1. ZnC4H4Se4 (space group C2): DFT (r2SCAN) static dielectric constant 5.0